DFT results

| formula | space group | case | functional | remark | result |
|---|---|---|---|---|---|
| hydroxylated m-HfO₂(001) with 7.6 bridging OH/nm² | - | band of the O-H stretch of hydrogen-bonded OH bonded to two Hf (2 modes per cell) at the reacting site before the step O-H* + SiMe3(NMe2) → O-SiMe3* + HNMe2, lateral cell size 1.1 nm² | PBEsol | not checked against measurements | per-cell infrared absorption intensity for light polarized normal to the surface 4.8 km/mol |
| P42/nmc HfO₂ containing 12.5 cation% Gd, 6.25 cation% Ge and compensating vacancies on 3.12% of O sites | - | fully relaxed Hf₂₆Gd₄Ge₂O₆₂ supercell, one special quasi-random structure | r2SCAN+rVV10 | the tetragonal cell is distorted, and is tetragonal only on average | average transverse effective charge Z*_T of Gd 4.01 e; average transverse effective charge Z*_T of Hf 5.20 e; average transverse effective charge Z*_T of Ge 3.85 e; average transverse effective charge Z*_T of O -2.56 e |
| silicon | - | C(Si)-Vac(Si) associate, charge -1, Cs symmetry, local vibrational mode: the highest of 2 | r²SCAN | - | kinetic energy distribution (KED) fraction for the C atom in the defect 0.81; kinetic energy fraction of the mode localized on the larger contributor of the 2 Si neighbors at 1.86 Å from the defect C 0.09; lower of the kinetic energy distribution (KED) fractions for the 2 silicon atoms 1.86 Å from the defect's carbon 0.09; angle between ⟨110⟩ and the displacement of the defect C atom 0 deg |
| tetragonal (P42/nmc) ZrO2 with Y on 12.5% of the cation sites and F on 6.25% of the anion sites | - | stress-free, one quasi-random Zr28Y4O60F4 cell | HSE06 | the same calculation in r2SCAN+rVV10 missed its lab check; the tetragonal cell is distorted, and is tetragonal only on average | mean static k value at fixed strain 39.8; lowest principal static dielectric constant at constant strain 20.6; intermediate principal value of the clamped static dielectric tensor 46.0; largest eigenvalue of the static dielectric tensor at fixed strain 52.7 |
| low quartz (silica) | - | Sb(Si), total magnetic moment 1 μB for q = 0 and 0 μB for q = -1, metastable configuration at q = 0 | r²SCAN | - | ΔQ (0/-1) 4.01 amu^½ Å; maximum ionic displacement between the 0 and -1 charge states 0.26 angstrom |
| surface reaction RuO(chd)(ads) → RuO(ads) + chd(ads) on Ru(101̄5) | - | chd: 1,3-cyclohexadiene | RPBE//rev-vdW-DF2 | this method puts whole depositions too far uphill | reaction energy relative to isolated adsorbed species, without coadsorbate interactions -0.64 eV |
| amorphous In-Ga-Zn oxide (In:Ga:Zn = 3:1:2) | - | mean spectrum of 32 random O atoms, defect-free, 1 eV broadening, energy scale calibrated to ZnO's measured peak | r2SCAN with a full core hole | such values missed their lab check; a learned potential made the glass | E_onset (O K-edge, σ = 0.25 Mb) 531.68 eV; center of mass of the O K-edge XAS spectrum between 528 and 548 eV 538.44 eV; oxygen K-edge absorption peak energy (1st of 2 peaks) 533.9 eV; O K-edge NEXAFS peak energy (2nd peak out of 2) 537.1 eV |
| amorphous Ga-Zn oxide (Ga:Zn = 5:1) | - | O atom (bonded to 3 Ga; 2.90 Å from the defect) at an O vacancy holding one H (charge -1; as H on metal; the missing O was bonded to 2 Ga and 2 Zn; nearest metals Ga at 1.4 Å, Ga at 1.7 Å, Ga at 2.1 Å, Ga at 3.0 Å and Ga at 3.6 Å) | HSE06 on r2SCAN geometries | such values missed their lab check; a learned potential made the glass; metals trap two of the electrons, and in HSE06 such forms are almost never as stable as charge +1 | NQCC C_Q for ¹⁷O 6.71 MHz |
| N/Ti-terminated TiN(100) with adsorbed Ti(NH₃)Br₃ | - | - | rev-vdW-DF2 | - | total net Bader charge summed over the adsorbate atoms -0.35 e; work function change upon adsorption at one adsorbate per 1.07 nm² 0.50 eV; upper end of the adsorbate's harmonic vibrational spectrum 3398 cm-1 |
| Al₇ScN₈ | Cm, monoclinic | Feᵢ, ordered alloy | G₀W₀@r2SCAN + r2SCAN relaxation energies | a lower state may be missing; less sure for a partly filled d or f shell; an unsure finite-size correction; the host's gap may be too narrow; not converged with the cell's size; not checked against measurements | transition level ε(3+/2+) measured from the VBM 1.12 eV |
| oxygen monovacancy in the near-interface region of nitrogen-incorporated SiO₂ on the 4H-SiC polar faces | - | nitrided SiO₂/4H-SiC(0001̄) interface 2 (C face), 4.3 Å into the a-SiO₂, site coordinated by 2 Si | HSE06 | one site in one model; one charge is only metastable; this method missed its lab check; includes rebonding | vertical transition level for charge +1 to 0 above the VBM of 4H-SiC 3.59 eV; E_rel (q: +1 → 0, after the vertical transition) 4.17 eV; ΔQ (+1/0) 13.5 amu^½ Å |
| fcc Cu(001) / bcc W(001) junction | - | layers listed bottom to top, 8:5 commensurate supercell, up to 0.5% strain, close-packed directions misaligned by 18° between successive crystals | PBEsol | the same calculation in r2SCAN missed its lab check; an idealized interface | work of adhesion between lower copper and upper tungsten 3.82 J m⁻² |